First-principles data

## Cl-terminated Si(111), reaction H2(g) + Cl* → H* + HCl(g) (exchange with a surface group; the two bonds swap partners) at a surface Si atom, 1.15 nm² surface cell
transition-state theory on RPBE//r2SCAN+rVV10 results
remark: not checked against measurements; a higher saddle may lie on the way
log10 of the gas-surface reaction rate in s⁻¹ per free site at a reactant gas pressure of 1 Torr and 400 °C: -14.2
log10 of the gas-surface reaction rate in s⁻¹ per free site at a reactant gas pressure of 1 Torr and 600 °C: -10.0
log10 of the gas-surface reaction rate in s⁻¹ per free site at a reactant gas pressure of 1 Torr and 800 °C: -7.4
log10 of the gas-surface reaction rate in s⁻¹ per free site at a reactant gas pressure of 1 Torr and 1000 °C: -5.5